Computed values

LDA+U predicts that Ba3Ti2O7 (space group Imm2) has a mean electron mass of 0.91 m_e. GLLB-SC gives ilmenite-type CaSnO3 (-4.5% biaxial strain in the (0001) plane) a mean electron mass of 0.47 m_e. DFT-PBEsol gives beta-Ga2Se3 (space group Cc) (+5.4% shear strain between [100] and [010]) a mean electron mass of 0.13 m_e. DFT-r2SCAN gives InGa2AlSb4 (space group #39) a mean electron mass of 0.04 m_e. revTPSS predicts that Al2Sn2O7 (space group #15) has a mean electron mass of 0.34 m_e. DFT-r2SCAN gives SrZnSi2O6 (space group #148) a mean electron mass of 0.53 m_e. DFT (LDA) gives Cu2ZnCdGa2S6 (space group #1) (-1.2% biaxial strain in the (001) plane) a mean electron mass of 0.13 m_e. MN15-L predicts that 2H-YCuO2 (space group P63/mmc) (remark: doubtful) has a mean electron mass of 0.78 m_e. rVV10 predicts that C6H5I2N (space group P212121) (+1% biaxial strain in the (010) plane) has a mean electron mass of 1.84 m_e. BLYP gives 4H-SiC (space group #186) (+4.5% shear strain between [1-100] and [11-20]) a mean electron mass of 0.37 m_e. In the lab, unstrained SiC (4H, P63mc) shows an electron mass of 0.36 m_e (conductivity). DFT-PBEsol gives KRbCd2Ir2Cl12 (space group #5) (remark: doubtful) a mean electron mass of 4.23 m_e. vdW-DF2 predicts that NaCdI3 (space group R-3) (+1% biaxial strain in the (0001) plane) has a mean electron mass of 0.25 m_e.